Calculated properties

formula; space group; functional; remark; N(E) within ~0.4 eV of EF [states/eV per atom]
Sb2AsS2; C2/m; PBEsol; doubtful: the average over energy may be far from the value at the Fermi level itself, and can even change the other way; 0.052